Ca$_{2}$EuI$_{6}$ [C2/m]
functional: r2SCAN+rVV10
electron effective mass along [010]: 0.37 mₑ
electron m* at 2° relative to the c axis: 0.64 mₑ
effective electron mass at 2° to the a* axis: 2.3 mₑ

NaBaTbCl6 [P-31c]
functional: r2SCAN+rVV10
electron mass m* in the basal (ab) plane: 2.8 mₑ
m$_{e}$* along c: 4.2 mₑ

Sr3CoRuO6 [C2/c]
functional: r2SCAN+U
electron effective mass along [010]: 4.6 mₑ
electron effective mass perpendicular to the bc plane: 4.6 mₑ

LiCa$_{2}$C$_{3}$H [P4/mbm]
functional: DFT (r2SCAN)
electron mass m* in the basal (ab) plane: 1.3 mₑ
m$_{e}$* along c: 0.86 mₑ

Nd$_{4}$S$_{3}$Br$_{6}$ [C2/c]
functional: r2SCAN+rVV10
electron effective mass along [010]: 2.0 mₑ
electron effective mass at 9° from the normal to the ab plane: 2.1 mₑ
effective electron mass at 9° to the a direction: 3.8 mₑ

K$_{2}$ErYTe$_{4}$ [P2/m]
functional: r2SCAN+rVV10
electron effective mass along [010]: 0.44 mₑ
effective electron mass at 4° to the a direction: 0.45 mₑ
electron effective mass at 4° from the normal to the ab plane: 0.77 mₑ

SrTiF$_{6}$ [R-3]
functional: DFT (r2SCAN)
electron mass m* in the basal (ab) plane: 21 mₑ
m$_{e}$* along c: 16 mₑ

Tl2Fe(CO3)2 [C2/m]
functional: r2SCAN+U+rVV10
electron effective mass along the a axis: 0.57 mₑ
electron effective mass along [010]: 0.59 mₑ
effective mass of electrons along the ab-plane normal: 7.8 mₑ

Lu(OH)$_{2}$Cl [Pnma]
functional: r2SCAN+rVV10
electron effective mass along [010]: 0.74 mₑ
electron effective mass along the a axis: 1.1 mₑ
m$_{e}$* along c: 1.5 mₑ

chalcopyrite MgSiN$_{2}$ [I-42d]
functional: DFT (r2SCAN)
electron mass m* in the basal (ab) plane: 0.45 mₑ
m$_{e}$* along c: 0.39 mₑ

KCd$_{2}$Zn$_{2}$P$_{3}$ [R-3m]
functional: DFT (r2SCAN)
electron mass m* in the basal (ab) plane: 0.12 mₑ
m$_{e}$* along c: 0.16 mₑ

Tl$_{2}$ThU$_{3}$O$_{12}$ [R-3m]
functional: DFT (r2SCAN)
electron mass m* in the basal (ab) plane: 16 mₑ
m$_{e}$* along c: 31 mₑ

LiTlBr$_{4}$ [I-4]
functional: r2SCAN+rVV10
electron mass m* in the basal (ab) plane: 0.49 mₑ
m$_{e}$* along c: 0.90 mₑ

Ba2YMoO6 [I4/mmm]
functional: r2SCAN+U
electron mass m* in the basal (ab) plane: 1.6 mₑ
m$_{e}$* along c: 0.91 mₑ

ZnFeF4 [Cmmm]
functional: r2SCAN+U
m$_{e}$* along c: 0.47 mₑ
electron effective mass along the a axis: 0.48 mₑ
electron effective mass along [010]: 0.54 mₑ

AuSeO$_{3}$ [P-1]
functional: r2SCAN+rVV10
electron effective mass along a direction 7° from [11−1]: 1.3 mₑ
electron effective mass along a direction 24° from [1−10]: 3.0 mₑ
electron effective mass along a direction 24° from [011]: 18 mₑ

AcCdIO6 [P312]
functional: DFT (r2SCAN)
electron mass m* in the basal (ab) plane: 0.50 mₑ
m$_{e}$* along c: 0.52 mₑ

FrK$_{2}$Au$_{3}$Sb$_{2}$ [R-3m]
functional: r2SCAN+rVV10
electron mass m* in the basal (ab) plane: 0.19 mₑ
m$_{e}$* along c: 0.47 mₑ

SiOCl$_{2}$ [P-1]
functional: r2SCAN+rVV10
effective electron mass at 20° to the a* axis: 0.45 mₑ
electron effective mass along a direction 13° from [01−1]: 0.59 mₑ
electron effective mass along a direction 14° from [111]: 0.65 mₑ

Cs$_{2}$Zr$_{7}$CCl$_{18}$ [R-3]
functional: r2SCAN+rVV10
electron mass m* in the basal (ab) plane: 45 mₑ
m$_{e}$* along c: 11 mₑ

Ba$_{3}$(SeO$_{3}$)$_{2}$Br$_{2}$ [C2/c]
functional: DFT (r2SCAN)
electron effective mass along a direction 9° from [101]: 0.80 mₑ
electron effective mass along a direction 7° from [10−1]: 1.3 mₑ
electron effective mass along [010]: 1.4 mₑ

KMnFeCl$_{6}$ [P312]
functional: r2SCAN+U+rVV10
electron mass m* in the basal (ab) plane: 23 mₑ
m$_{e}$* along c: 45 mₑ

CsCuVCl$_{6}$ [C2]
functional: r2SCAN+U+rVV10
electron effective mass along a direction 3° from [101]: 7.4 mₑ
electron effective mass along [010]: 12 mₑ
electron effective mass along a direction 7° from [10−1]: 32 mₑ

CaMnO$_{3}$ [I4/mcm]
functional: r2SCAN+U
electron mass m* in the basal (ab) plane: 0.70 mₑ
m$_{e}$* along c: 0.57 mₑ